Computed values

| compound | space group | system | method | remark | e²qQ/h (⁹¹Zr) [MHz] |
|---|---|---|---|---|---|
| monoclinic ZrO2 | P21/c | Nb on Zr's site next to interstitial H, charge +1, spin 1/2, about C1 symmetry, nucleus: Zr with 7 O at 2.05 to 2.26 Å, 3.41 Å from the atom with the most spin | r2SCAN on HSE06 geometries | not checked against measurements | -25.0 |